First-principles data

Calculations on monoclinic AgIn<sub>2</sub>LiTe<sub>4</sub> (Pc) with r2SCAN yield a cell volume per atom of 33.8 Å3/atom.